Calculated properties

| formula | space group | functional | remark | result |
|---|---|---|---|---|
| AlCuNiTi | F4̄3m, no. 216 | EAM (force field) | - | elastic stiffness constant C11 91.73 GPa; elastic stiffness constant C12 95.44 GPa; elastic stiffness constant C44 64.04 GPa |
| strontium magnesium tetrafluoride (SrMgF₄) | I4₁/a, no. 88 | HISS | doubtful: the cell is unstable against strain in DFT | elastic stiffness constant C11 104.0 GPa; elastic stiffness constant C12 58.93 GPa; elastic stiffness constant C13 38.75 GPa; elastic stiffness constant C33 95.19 GPa; elastic stiffness constant C44 22.70 GPa |
| BaCuSeF | P4/nmm | PBEsol | doubtful: the cell is unstable against strain in DFT | elastic stiffness constant C11 115.8 GPa; elastic stiffness constant C12 31.99 GPa; elastic stiffness constant C13 49.53 GPa; elastic stiffness constant C33 79.60 GPa; elastic stiffness constant C44 -44.75 GPa |
| Ti4GaGe | P4/mmm | MACE-MPA-0 (machine-learned potential) | - | elastic stiffness constant C11 136.6 GPa; elastic stiffness constant C12 153.0 GPa; elastic stiffness constant C13 115.3 GPa; elastic stiffness constant C33 188.9 GPa; elastic stiffness constant C44 94.35 GPa |
| BaHfSe3 | R-3c | MACE-MPA-0 (machine-learned potential) | - | elastic stiffness constant C11 89.74 GPa; elastic stiffness constant C12 53.58 GPa; elastic stiffness constant C13 37.93 GPa; elastic stiffness constant C33 73.27 GPa; elastic stiffness constant C44 -10.94 GPa |
| HgPb₃S₅Sn | R3m, no. 160 | PBEsol | doubtful: the cell is unstable against strain in DFT | elastic stiffness constant C11 59.61 GPa; elastic stiffness constant C12 83.71 GPa; elastic stiffness constant C13 50.59 GPa; elastic stiffness constant C33 87.32 GPa; elastic stiffness constant C44 -26.80 GPa |
| CHf₂NTi | R3m, no. 160 | PET-MAD-S 1.6 (machine-learned potential) | doubtful: the cell is unstable against strain in DFT | elastic stiffness constant C11 341.2 GPa; elastic stiffness constant C12 83.70 GPa; elastic stiffness constant C13 82.69 GPa; elastic stiffness constant C33 347.3 GPa; elastic stiffness constant C44 16.83 GPa |
| TaCu2Al | Fm-3m | EAM (force field) | - | elastic stiffness constant C11 99.29 GPa; elastic stiffness constant C12 105.1 GPa; elastic stiffness constant C44 58.41 GPa |
| Al₄YZn | P3̄m1, no. 164 | PET-OMat-S (machine-learned potential) | doubtful: the cell is unstable against strain in DFT | elastic stiffness constant C11 87.37 GPa; elastic stiffness constant C12 58.82 GPa; elastic stiffness constant C13 47.32 GPa; elastic stiffness constant C33 148.7 GPa; elastic stiffness constant C44 -60.10 GPa |
| SiZn₄ | I4/m, no. 87 | MACE-MPA-0 (machine-learned potential) | - | elastic stiffness constant C11 86.31 GPa; elastic stiffness constant C12 72.63 GPa; elastic stiffness constant C13 60.53 GPa; elastic stiffness constant C33 96.37 GPa; elastic stiffness constant C44 -11.88 GPa |
| IrLaZn | P6̄m2, no. 187 | PET-OMAD-S (machine-learned potential) | - | elastic stiffness constant C11 126.1 GPa; elastic stiffness constant C12 147.8 GPa; elastic stiffness constant C13 68.47 GPa; elastic stiffness constant C33 91.09 GPa; elastic stiffness constant C44 15.30 GPa |
| NaSe₂Tl | R3m, no. 160 | PET-OMat-S (machine-learned potential) | - | elastic stiffness constant C11 36.91 GPa; elastic stiffness constant C12 45.56 GPa; elastic stiffness constant C13 13.86 GPa; elastic stiffness constant C33 62.92 GPa; elastic stiffness constant C44 6.65 GPa |
| ZnTl2Cl2 | I4/mmm | PET-MAD-S 1.6 (machine-learned potential) | doubtful: the cell is unstable against strain in DFT | elastic stiffness constant C11 10.70 GPa; elastic stiffness constant C12 14.76 GPa; elastic stiffness constant C13 5.64 GPa; elastic stiffness constant C33 12.78 GPa; elastic stiffness constant C44 -0.67 GPa |
| AgCuRhSi | F4̄3m, no. 216 | PET-MAD-S 1.6 (machine-learned potential) | - | elastic stiffness constant C11 167.3 GPa; elastic stiffness constant C12 167.7 GPa; elastic stiffness constant C44 45.85 GPa |
| LiNa2BN2 | I4/mmm | PBEsol | doubtful: the cell is unstable against strain in DFT | elastic stiffness constant C11 81.54 GPa; elastic stiffness constant C12 15.38 GPa; elastic stiffness constant C13 38.12 GPa; elastic stiffness constant C33 163.0 GPa; elastic stiffness constant C44 -135.1 GPa |
| SSeSn₆Te₄ | P3m1, no. 156 | rVV10 | doubtful: the cell is unstable against strain in DFT | elastic stiffness constant C11 70.56 GPa; elastic stiffness constant C12 22.83 GPa; elastic stiffness constant C13 23.55 GPa; elastic stiffness constant C33 37.10 GPa; elastic stiffness constant C44 -98.13 GPa |
| Cu₃IrMg₄ | P4/mmm, no. 123 | PET-MAD-S 1.6 (machine-learned potential) | - | elastic stiffness constant C11 172.0 GPa; elastic stiffness constant C12 13.98 GPa; elastic stiffness constant C13 79.92 GPa; elastic stiffness constant C33 110.7 GPa; elastic stiffness constant C44 69.12 GPa |
| InLaScSn | F4̄3m, no. 216 | PET-OMat-S (machine-learned potential) | doubtful: the cell is unstable against strain in DFT | elastic stiffness constant C11 47.06 GPa; elastic stiffness constant C12 57.37 GPa; elastic stiffness constant C44 20.52 GPa |
| Zn3BN3 | P4/mmm | MACE-MPA-0 (machine-learned potential) | - | elastic stiffness constant C11 260.1 GPa; elastic stiffness constant C12 58.00 GPa; elastic stiffness constant C13 91.18 GPa; elastic stiffness constant C33 224.2 GPa; elastic stiffness constant C44 26.24 GPa |
| Ba₂Pt | R3̄m, no. 166 | PET-OMAD-S (machine-learned potential) | - | elastic stiffness constant C11 32.27 GPa; elastic stiffness constant C12 9.36 GPa; elastic stiffness constant C13 10.66 GPa; elastic stiffness constant C33 19.42 GPa; elastic stiffness constant C44 -9.39 GPa |
| Ba8Ni3Pt | R-3m | SevenNet-0 (machine-learned potential) | - | elastic stiffness constant C11 22.25 GPa; elastic stiffness constant C12 6.56 GPa; elastic stiffness constant C13 0.04 GPa; elastic stiffness constant C33 0.00 GPa; elastic stiffness constant C44 -0.03 GPa; maximum zone-centre phonon frequency ω_max of the modelled cell 102.5 cm^-1 |
| magnesium germanium nitride (MgGeN₂) | P6₃/mmc, no. 194 | PET-OMat-S (machine-learned potential) | doubtful: the cell is unstable against strain in DFT | elastic stiffness constant C11 59.57 GPa; elastic stiffness constant C12 101.3 GPa; elastic stiffness constant C13 52.36 GPa; elastic stiffness constant C33 297.1 GPa; elastic stiffness constant C44 -269.1 GPa |
| CaNaP | P4/nmm, no. 129 | PET-OMAD-S (machine-learned potential) | doubtful: the cell is unstable against strain in DFT | elastic stiffness constant C11 45.53 GPa; elastic stiffness constant C12 1.51 GPa; elastic stiffness constant C13 22.44 GPa; elastic stiffness constant C33 43.86 GPa; elastic stiffness constant C44 -8.98 GPa |
| Li3Te2 | P4mm | SevenNet-0 (machine-learned potential) | doubtful: the cell is unstable against strain in DFT | elastic stiffness constant C11 21.59 GPa; elastic stiffness constant C12 31.78 GPa; elastic stiffness constant C13 22.06 GPa; elastic stiffness constant C33 39.91 GPa; elastic stiffness constant C44 10.69 GPa |
| Mo₂NiPt₃ | P6̄m2, no. 187 | HSE06 | - | elastic stiffness constant C11 312.6 GPa; elastic stiffness constant C12 314.0 GPa; elastic stiffness constant C13 169.2 GPa; elastic stiffness constant C33 489.3 GPa; elastic stiffness constant C44 87.03 GPa |
| Nb₂NiTi | P4mm, no. 99 | MACE-MPA-0 (machine-learned potential) | doubtful: the cell is unstable against strain in DFT | elastic stiffness constant C11 221.6 GPa; elastic stiffness constant C12 122.0 GPa; elastic stiffness constant C13 147.1 GPa; elastic stiffness constant C33 235.6 GPa; elastic stiffness constant C44 41.22 GPa |
| Pb₃Se₈Te | R3̄m, no. 166 | rVV10 | doubtful: the cell is unstable against strain in DFT | elastic stiffness constant C11 58.68 GPa; elastic stiffness constant C12 33.18 GPa; elastic stiffness constant C13 32.20 GPa; elastic stiffness constant C33 80.24 GPa; elastic stiffness constant C44 -17.63 GPa |
| ordered Sn₀.₅Ge₀.₅As | I4̄2d, no. 122 | PBEsol | doubtful: the cell is unstable against strain in DFT | elastic stiffness constant C11 101.0 GPa; elastic stiffness constant C12 66.36 GPa; elastic stiffness constant C13 33.64 GPa; elastic stiffness constant C33 26.80 GPa; elastic stiffness constant C44 11.60 GPa |
| CsNaSe | P42/mmc | PBEsol | doubtful: the cell is unstable against strain in DFT | elastic stiffness constant C11 22.87 GPa; elastic stiffness constant C12 18.13 GPa; elastic stiffness constant C13 10.26 GPa; elastic stiffness constant C33 27.14 GPa; elastic stiffness constant C44 -36.14 GPa |
| CoV₄Zn | P4/mmm, no. 123 | PET-OMat-S (machine-learned potential) | doubtful: the cell is unstable against strain in DFT | elastic stiffness constant C11 244.2 GPa; elastic stiffness constant C12 99.78 GPa; elastic stiffness constant C13 137.0 GPa; elastic stiffness constant C33 236.4 GPa; elastic stiffness constant C44 58.62 GPa |
| LiAlS2 | R-3m | AM05 | doubtful: the cell is unstable against strain in DFT | elastic stiffness constant C11 110.1 GPa; elastic stiffness constant C12 29.20 GPa; elastic stiffness constant C13 18.94 GPa; elastic stiffness constant C33 186.1 GPa; elastic stiffness constant C44 -16.95 GPa |
| Ag₂AlLaMg | I4̄m2, no. 119 | PET-OMat-S (machine-learned potential) | - | elastic stiffness constant C11 63.03 GPa; elastic stiffness constant C12 64.69 GPa; elastic stiffness constant C13 53.87 GPa; elastic stiffness constant C33 80.53 GPa; elastic stiffness constant C44 25.15 GPa |